Calculated properties

Formula & Symmetry & Case & Theory & Remark & Result & experiment \\
\hline
orthorhombic ordered Ta₀.₅Nb₀.₅N & Imm2 & - & GGA-PBEsol & - & minimum optical phonon frequency ω_min at the Γ point (imaginary modes negative) 236.0 cm⁻¹ & - \\
rhombohedral ordered Sn₀.₅Ge₀.₃Si₀.₂ & R3m & - & r²SCAN & - & DOS within ~0.4 eV of EF 0.090 states/eV per atom & - \\
orthorhombic AlInCdO₄ & Imma & Cu at the Cd position (Cu_{Cd}), 1 of 4 replaced & vdW-DF2 & doubtful: it includes the strain energy of another functional's geometry & energy of substitution 2.14 eV & - \\
(101̄0)-oriented L11 CuPt surface & R3̄m & 6.3 Å thick layer & PW91 & - & work function φ 5.20 eV & - \\
monoclinic BiSb₃Se₂Te₄ & Pm & - & PET-OMAD-S+D3(BJ) (machine-learned potential) & - & ΔHf -0.21 eV/atom & - \\
(112̄0)-oriented rhombohedral BiNbLi₂O₆ surface & R3̄ & 10.4 Å thick layer & BLYP & - & CBM depth below vacuum 6.04 eV & - \\
(100)-oriented orthorhombic BiNaSSe surface & Pmn2₁ & 8.4 Å thick layer & PBE0@PBE & - & CBM depth below vacuum 3.49 eV & - \\
(001)-oriented cubic Co surface & Fm3̄m & 3.5 Å thick layer & GGA-PBEsol & - & work function φ 4.76 eV & Co (fcc, Fm-3m): work function 5 eV \\
(010)-oriented orthorhombic CaF₂ surface & Pnma & 3.6 Å thick layer & LDA & - & calculated band gap 8.03 eV & bulk CaF2 (Fm-3m): band gap 12.6 eV \\
rhombohedral PtTe & R3̄m & 2D form, 4 ML & r²SCAN+D3(BJ) & - & avg. NN distance rNN 2.596 angstrom; separation of the outermost nuclei along the surface normal 24.23 angstrom; average interlayer distance d 6.753 angstrom & - \\
WTaTe4 & P-6m2 & Fe substituting for W, 1 in 4 & GGA-PBE & - & DOS within ~0.4 eV of EF 0.517 states/eV per atom; spin polarization around the Fermi energy 14.83 %; total magnetization of the cell 1.532 Bohr magnetons; largest local magnetic moment (spin contribution) 2.050 Bohr magnetons & - \\
trigonal VTiZrN₃ & P3m1 & - & GGA-PBE & - & a-axis lattice constant 3.072 angstrom; length of lattice vector c 7.440 angstrom & - \\
orthorhombic SiSeS & Pban & As at the Se position (As_{Se}), 1 of 16 replaced & PBE+D3 & doubtful: it includes the strain energy of another functional's geometry & energy of substitution 1.55 eV & - \\
(001)-oriented monoclinic ordered Zr₀.₅Ti₀.₅O₂ surface & P2₁ & 15.4 Å thick layer & GGA-PBE & - & E_surf 2.09 J/m2 & - \\
ScIn3Te4 & I-42m & (100) surface, 12.4 Å film & LDA & - & CBM depth below vacuum 4.81 eV & - \\
trigonal Ga₃PAsSb & P3m1 & Si at the Sb position (Si_{Sb}), 1 of 4 replaced & PET-MAD-S 1.6 (machine-learned potential) & - & energy of substitution 0.40 eV & - \\
orthorhombic Ge₂Si & F222 & As at the Ge position (As_{Ge}) (next to 4 Si), 12.5% As doping, in-plane biaxial strain of -1%, (110) orientation (pseudocubic {100}) & LDA & - & calculated maximum gap around the Fermi energy 0.295 eV; calculated ε(lowest unoccupied) − ε(highest occupied) 0.000 eV & - \\
tetragonal NbAlBa₂O₆ & P4/mmm & neutral O-site vacancy (V_{O}) (next to 2 Nb), supercell size: 30 atoms, reference: pure elements & GGA-PBEsol & doubtful: it includes the strain energy of another functional's geometry & defect formation enthalpy ΔHf 5.56 eV & - \\
(101̄0)-oriented trigonal Ni₂CoSi₆ surface & P3̄m1 & 13.0 Å thick layer & LDA & - & work function φ 4.92 eV & - \\
monoclinic AlIn₂ScN₄ & Cm & - & GGA-PBEsol & - & bulk modulus 150 GPa & - \\
Mo6SnS8 & R-3 & - & LDA & doubtful & DOS within ~0.4 eV of EF 0.496 states/eV per atom & - \\
hexagonal Mg₂Sr & P6₃/mmc & - & LDA & - & DOS within ~0.4 eV of EF 0.719 states/eV per atom & - \\
trigonal ZnCdMgO₃ & P3m1 & - & GGA-PBEsol & without LO-TO splitting & maximum zone-center phonon frequency (no LO-TO splitting) 525 cm⁻¹ & - \\
cubic ordered In₀.₇₅Ga₀.₂₅P & P4̄3m & neutral Ga-site vacancy (V_{Ga}), supercell size: 32 atoms & GGA-PBEsol & doubtful: the moment doesn't fit the electron count, so bands are partly filled on this k-mesh & total magnetization of the cell 1.697 Bohr magnetons; largest local magnetic moment (spin contribution) 0.127 Bohr magnetons & - \\